Computed values

compound & space group & system & functional & remark & surface energy [J m-2] \\
\hline
PtAg3 & R-3m & (11-20) slab, 5.6 Å film & EAM (force field) & - & 1.39 \\
Ti4Nb4Ir & I4/mmm & (100) slab, 9.6 Å film & r²SCAN & - & 2.01 \\
RhCu & I4_1/amd & (110) slab, 11.7 Å film & LDA & doubtful: it includes the strain energy of another functional's geometry & 2.77 \\
MgYPt4Al2 & R-3m & (11-20) slab, 6.4 Å film & HSE06 & doubtful: it includes the strain energy of another functional's geometry & 1.44 \\
RbCrCl3 & C2/c & (110) slab, 12.0 Å film & HSE06 & not the ground state & 0.09 \\
TaW2Mo8 & C2/m & (001) slab, 11.9 Å film & PET-MAD-S 1.6 (machine-learned potential) & - & 3.48 \\
SrCd2Ge2 & I4/mmm & (100) slab, 6.7 Å film & r²SCAN & - & 0.76 \\
chalcopyrite GaAlAs2 & I-42d & (110) slab, 6.0 Å film & HISS+SOC & doubtful: it includes the strain energy of another functional's geometry & 0.89 \\